With PBE+D3(BJ), we obtain for HfSnSe3Te in P3m1, no. 156 a bulk modulus K of 34 GPa.